rutile (TiO2), vanadium-on-Ti substitution, charge 0, spin 1/2, about C2v symmetry, nucleus: V with 6 O at 1.73 to 2.16 Å, part of the defect and with the most spin
functional: HSE
remark: not checked against measurements; its structure isn't quite that of the measured centre
C_Q(⁵¹V): -8.18 MHz
quadrupolar asymmetry parameter η_Q: 0.02

surface reaction N2H4(ads) → 2 NH2(ads) on Ir(211) with 1.6 preadsorbed Cp ligands per nm², 1.82 nm² cell
functional: harmonic transition-state theory on rev-vdW-DF2
remark: this method missed its lab check on clean surfaces' barriers
base-10 logarithm of the forward reaction rate constant in s⁻¹ at 200 °C: 12.0
base-10 logarithm of the forward reaction rate constant in s⁻¹ at 300 °C: 12.3
base-10 logarithm of the forward reaction rate constant in s⁻¹ at 400 °C: 12.5
log10 of the reverse rate constant in s⁻¹ at 300 °C, per site at unit coverages: -10.2

an extra Mo atom in amorphous Al2SiO5, Fermi level at mid-gap
functional: r²SCAN
remark: not checked against measurements; a learned potential made the glass; a higher charge may be more stable
most stable charge state: 2 e

Cl-loss channel forming SbCl(NiPr2)⁻ in DEA to gaseous SbCl2(NiPr2)
functional: B2GP-PLYP-D3(BJ)//ωB97X-D3(BJ)
remark: not checked against measurements
thermochemical reaction threshold ΔE(0 K): 1.96 eV

In2O3 in the amorphous state, O atom (bonded to 4 In; 3.72 Å from the defect) at interstitial H (charge -1; as a hydroxyl; nearest metals In at 2.7 Å, In at 2.8 Å, In at 2.9 Å, In at 3.2 Å and In at 3.7 Å)
functional: HSE06 on r2SCAN geometries
remark: such values missed their lab check; a learned potential made the glass; metals trap two of the electrons, and in HSE06 such forms are almost never as stable as charge +1
C_Q(¹⁷O): 2.26 MHz

clean TiN(100) surface, one impact of a neutral 50 eV Ar atom, incident at 55° from the normal, on a line that passes 1.00 Å from N at the top and 0.68 Å from Ti 0.2 Å below the top, slab at 0 K, depths below the host's highest atom, negative above it
functional: r2SCAN molecular dynamics
remark: one trajectory, not a mean
r(projectile–nearest atom) at t = 26 fs: 2.01 Å
r(projectile–nearest atom) at t = 30.5 fs: 1.65 Å
r(projectile–nearest atom) at t = 44.7 fs: 1.64 Å
r(projectile–nearest atom) at t = 59.2 fs: 2.44 Å
r(projectile–nearest atom) at t = 76.9 fs: 3.06 Å
r(projectile–nearest atom) at t = 94.6 fs: 4.12 Å

adsorbed GeH4 on clean InP(110), coverage 0.68 per nm², intact
functional: r2SCAN+rVV10
adsorption-induced deformation energy of the surface: 0.01 eV
distortion energy of the adsorbate, E_dist,ads: 0.02 eV
adsorbate-surface interaction energy relative to the deformed fragments: -0.40 eV
change in nonlocal dispersion energy on adsorption: -0.16 eV
zero-point vibrational energy difference upon adsorption: 0.02 eV
highest normal-mode wavenumber of the adsorbate in the harmonic approximation: 2191 cm-1

one HCl molecule on free-standing monolayer h-BN, 13-atom hole (three rings about one B), 9 rim atoms each with one H
functional: r2SCAN+rVV10
remark: r2SCAN+rVV10 missed its lab check on the few such cases measured; only a gas that has settled in a well meets a barrier
saddle-point energy for passage through the sheet, referenced to the gas phase: -0.188 eV